Simulation summary

compound, space group, system, theory, remark, result
Nb9WO25 (10-1) surface, C2, "O termination above Nb, O (out of NbO), half a plane of O, Nb (out of NbO), O, O and O", r²SCAN+U, -, outward displacement of the outermost O atoms relative to the slab centre 0.22 Å
YAl2Si2 (10-10) surface, P-3m1, "Y termination above AlSi and, on the other side, AlSi termination above AlSi", DFT (r2SCAN), -, mean surface energy γ 1.15 J/m2; mean surface stress (f_xx + f_yy)/2 (tension positive) 0.6 N/m
BaCuTaS4 (111) surface, P2_1/m, CuS termination above S and S, r²SCAN+rVV10, -, outward displacement of the outermost S atoms relative to the slab centre 0.17 Å; outward displacement of the outermost Cu atoms relative to the slab centre -0.41 Å
Ba2Mg3F10, C2/m, "K_Ba center, site 4i at 0.11 0 0.72", r²SCAN with HSE06 band edges, further charges may be stable, (0/−) charge transition level above the VBM 2.53 eV; (0/−) charge transition level below the CBM 6.96 eV